Si-I, Sb_Si–Te_Si, charge 0, spin 1/2, about C3v symmetry, nucleus: Si with 4 Si at 2.34 to 2.36 Å, 5.75 Å from the atom with the most spin, mean of 3 alike by r2SCAN on HSE06 geometries (remark: the cell is far too small for this state; the isotropic part lacks core polarization) -> isotropic ²⁹Si hyperfine coupling a -20.8 MHz, axial ²⁹Si hyperfine coupling b (A∥ = a + 2b) -0.36 MHz
sinoite (Si₂N₂O), Cr_Si, charge +1, spin 1/2, about C1 symmetry, nucleus: Si with 1 O at 1.61 Å and 3 N at 1.71 to 1.77 Å, 3.02 Å from the atom with the most spin by PBEsol on HSE06 geometries (remark: the isotropic part lacks core polarization) -> isotropic ²⁹Si hyperfine coupling a -33.0 MHz, axial ²⁹Si hyperfine coupling b (A∥ = a + 2b) -2.49 MHz
4H-SiC, B_C–Ge_Si, 4H polytype, charge 0, spin 1/2, on the hexagonal site of Si and the quasi-cubic site of C, about C1 symmetry, nucleus: Si with 4 C at 1.88 to 1.89 Å, 4.81 Å from the atom with the most spin by hybrid DFT (HSE06) (remark: rough, as it's sensitive to the k-mesh; the isotropic part lacks core polarization) -> isotropic ²⁹Si hyperfine coupling a 10.9 MHz, axial ²⁹Si hyperfine coupling b (A∥ = a + 2b) -2.81 MHz
α-quartz SiO2 (P3221), P on Si's site next to Zr on Si's site, charge 0, spin 1/2, about C1 symmetry, nucleus: Si with 4 O at 1.61 to 1.63 Å, 3.02 Å from the atom with the most spin by DD-PBE0 on HSE06 geometries (remark: this charge is never the stable one; the isotropic part lacks core polarization) -> isotropic ²⁹Si hyperfine coupling a -26.3 MHz, axial ²⁹Si hyperfine coupling b (A∥ = a + 2b) -2.83 MHz
beta-Si3N4 (P63/m), B on Si's site next to Si on N's site, charge +1, spin 1/2, on the N site with 3 Si at a mean 1.73 Å, about C1 symmetry, nucleus: Si with 1 N at 1.94 Å, 1 B at 2.17 Å and 2 Si at 2.21 Å, part of the defect and with the most spin by hybrid DFT (HSE06) (remark: the isotropic part lacks core polarization) -> isotropic ²⁹Si hyperfine coupling a -263 MHz, axial ²⁹Si hyperfine coupling b (A∥ = a + 2b) -60.6 MHz
HfZrO₄ (Pc), Mg_Hf–Si_Hf, polar orthorhombic phase, Hf and Zr in alternate (001) planes, charge -1, spin 1/2, about C1 symmetry, nucleus: Si with 4 O at 1.60 to 1.69 Å and 1 Zr at 2.94 Å, part of the defect, 3.24 Å from the atom with the most spin by DD-PBE0 on HSE06 geometries (remark: this charge is never the stable one; the isotropic part lacks core polarization) -> isotropic ²⁹Si hyperfine coupling a 1.96 MHz, axial ²⁹Si hyperfine coupling b (A∥ = a + 2b) -0.39 MHz
zircon-type HfSiO₄, F_O–La_Hf, charge -1, spin 1/2, about Cs symmetry, nucleus: Si with 4 O at 1.64 to 1.68 Å, 2.87 Å from the atom with the most spin by hybrid DFT (HSE06) (remark: this charge is never the stable one; the isotropic part lacks core polarization) -> isotropic ²⁹Si hyperfine coupling a -31.9 MHz, axial ²⁹Si hyperfine coupling b (A∥ = a + 2b) -8.87 MHz
zinc-blende SiGe (F-43m), Re on Si's site, an ordered alloy, charge 0, spin 1/2, about D2d symmetry, nucleus: Si with 4 Ge at 2.40 Å, 7.86 Å from the atom with the most spin, mean of 8 alike by r2SCAN on HSE06 geometries (remark: the isotropic part lacks core polarization) -> isotropic ²⁹Si hyperfine coupling a -1.64 MHz, axial ²⁹Si hyperfine coupling b (A∥ = a + 2b) -0.26 MHz
ZrSiO4 (I41/amd), P on Si's site next to interstitial H, charge -1, spin 1/2, about C1 symmetry, nucleus: Si with 4 O at 1.62 to 1.63 Å, 3.01 Å from the atom with the most spin by hybrid DFT (HSE06) (remark: this charge is never the stable one; the isotropic part lacks core polarization) -> isotropic ²⁹Si hyperfine coupling a -0.69 MHz, axial ²⁹Si hyperfine coupling b (A∥ = a + 2b) -0.41 MHz
monoclinic HfO₂ (P2₁/c), In_Hf–Si_Hf, charge 0, spin 1/2, about C1 symmetry, nucleus: Si with 5 O at 1.67 to 1.84 Å, part of the defect, 1.73 Å from the atom with the most spin by hybrid DFT (HSE06) (remark: a lower, rearranged state exists; the isotropic part lacks core polarization) -> isotropic ²⁹Si hyperfine coupling a 20.5 MHz, axial ²⁹Si hyperfine coupling b (A∥ = a + 2b) -0.47 MHz
zinc-blende InP (F-43m), O on P's site next to Si on In's site, charge +1, spin 1/2, about Cs symmetry, nucleus: Si with 1 O at 1.62 Å and 3 P at 2.30 to 2.37 Å, part of the defect, 4.22 Å from the atom with the most spin by r2SCAN on HSE06 geometries (remark: this charge is never the stable one; the isotropic part lacks core polarization) -> isotropic ²⁹Si hyperfine coupling a -15.5 MHz, axial ²⁹Si hyperfine coupling b (A∥ = a + 2b) -2.18 MHz